Calculated properties

crystal, symmetry, theory, result
nickel copper gallium phosphide NiCu2GaP4, No. 31, r2SCAN+rVV10, heat of formation -0.1 eV per atom
mercury gold gallium telluride Hg2AuGaTe4, No. 121, r2SCAN+rVV10, net magnetization 0.0 Bohr magnetons per atom
intermetallic Ta4Mn5CoAl2, No. 12, r2SCAN, density 10.87 g/cm³; energy above the convex hull of competing phases 15 meV atom⁻¹; E_coh 5.21 eV per atom; electronic density of states at the Fermi level N(EF) 0.47 per eV per atom
intermetallic Ba2AgAu6, No. 10, r2SCAN, density 11.53 g/cm³; energy above the convex hull of competing phases 31 meV atom⁻¹; E_coh 3.60 eV per atom; electronic density of states at the Fermi level N(EF) 0.33 per eV per atom